With harmonic transition-state theory on r2SCAN+rVV10//rev-vdW-DF2, we obtain for SiHF(ads) → SiF(ads) + H(ads) on Si-terminated PtSi(011) (axes b < a < c) (remark: the same calculation in rev-vdW-DF2 missed its lab check on barriers; the barrier may be too low, as DFT didn't follow the whole path) a lg(k$_{fwd}$/s⁻¹) at 200 °C of 8.6, a lg(k$_{fwd}$/s⁻¹) at 300 °C of 9.4, a lg(k$_{fwd}$/s⁻¹) at 400 °C of 10.0 and a base-10 logarithm of the per-site reverse rate constant in s⁻¹ at 300 °C and unit coverages of 4.7.
Calculations on a Si atom (bonded to 4 C at 1.83 to 1.89 Å; 2.7 Å from the defect's centre; 5.0 Å into the 4H-SiC from the interface) at interstitial C (charge +2; 7.3 Å into the 4H-SiC from the interface) in a stack of SiO$_2$-covered 4H-SiC(11$\bar{2}$0) with PBEsol ΔSCF on HSE06 geometries (remark: atoms' shifts narrowly missed their lab check; one small model of the interface; the frozen core made Si's shifts 12% too large in test molecules) yield a Si 2p BE shift vs. the same atom without the defect of 1.06 eV, a Si 2p ΔBE, initial-state part (with defect minus without, same atom) of 1.18 eV and a Si 2p ΔBE, final-state part (with defect minus without, same atom) of -0.12 eV.
With r²SCAN, we obtain for a Ga atom (neighbours O at 1.82, 1.85, 1.87 and 1.88 Å; nearest metal In at 3.04 Å) in In-Ga-Zn oxide (amorphous, 3:2:1 metal atomic ratio) (defect-free quenched configuration #1) (remark: not checked against measurements; a learned potential made the glass) an initial-state ΔBE(Ga 1s) vs. the Ga mean in the defect-free film of -0.03 eV.
Calculations on Y on Ta's site in amorphous TaN (mean over sites) with PBEsol on r2SCAN geometries (remark: not checked against measurements; a learned potential made the glass; some hops don't start from their lowest state; sites were chosen for an easy hop of the host's atom) yield an E$_{bind}$ to an adjacent Ta vacancy (> 0 for attraction) of 0.81 eV.